First-principles data

| compound | symmetry | system | method | remark | result |
|---|---|---|---|---|---|
| (10-10)-oriented Sc4Ni2ZnGa surface | R-3m, rhombohedral | 3.9 Å film | r2SCAN | - | N(E) within ~0.2 eV of E_F 1.043 states/eV per atom |
| (010)-oriented TiCo2NiSi2 surface | P21/m, monoclinic | 5.4 Å film | r2SCAN | - | N(E) within ~0.2 eV of E_F 0.830 states/eV per atom |
| Ir2B3 | P63/mmc | (10-10) surface, 8.0 Å film | HSE06 | - | work function Φ 5.26 eV |
| (101)-oriented AuAlS2 surface | P42/m, tetragonal | 12.5 Å film | WC | - | calculated bandgap 2.68 eV |
| Mn2CrCGe | I4/mcm | (100) surface, 7.8 Å film | PBEsol | - | γ_surf 2.39 J/m^2 |
| MgLa2Cu3Zn4 | P-4m2, tetragonal | neutral Cu-on-Zn antisite (Cu_Zn) (site 3 of 3), 30-atom cell, from the pure elements | PBEsol | - | formation energy 0.24 eV |
| Fe2Co3Pt2Ni | C2, monoclinic | Li replacing Ni (Li_Ni), 1 in 4 | EV93 | - | N(E) within ~0.4 eV of E_F 0.852 states/eV per atom; spin polarization near E_F -57.17 %; total spin magnetic moment of the cell 48.04 Bohr magnetons; maximum local spin moment 2.905 Bohr magnetons |
| CaRuCoSi2 | I-4m2 | - | PBEsol | - | E_f -0.70 eV/atom |
| Hf2ZrV2Se10 | C2/m, monoclinic | two-dimensional crystal, 2 layers | BEEF-vdW | - | calculated bandgap 0.00 eV |
| Hf4O5 | I4/m, tetragonal | - | MACE-MPA-0 (machine-learned potential) | - | E_f -2.68 eV/atom |
| CaPd2Sb | Pnma, orthorhombic | Ta replacing Ca (Ta_Ca), 1 in 8 | r2SCAN | - | energy of substitution 3.13 eV |
| Y4ZnC2Bi | P-6m2, hexagonal | Zr replacing Y (Zr_Y) (site 2 of 2), 1 in 16 | PET-OMat-S (machine-learned potential) | - | energy of substitution -0.52 eV |
| SnGe5S3Te3 | P1, triclinic | Ga replacing Ge (Ga_Ge) (site 3 of 5), 1 in 10 | SOGGA | doubtful: it includes the strain energy of another functional's geometry | energy of substitution -0.11 eV |
| (0001)-oriented Sc3Zr surface | P63/mmc, hexagonal | 10.1 Å film | PBEsol | - | work function Φ 3.75 eV |
| Pt2S2SeTe | Cm, monoclinic | neutral Se vacancy defect (Vac_Se) (site 1 of 2), 36-atom cell, from the pure elements | MACE-MPA-0 (machine-learned potential) | doubtful: it includes the strain energy of another functional's geometry | formation energy 1.43 eV |
| PbPo | Fm-3m | (001) surface, 16.4 Å film | LAK | - | valence band maximum below the vacuum level 4.46 eV |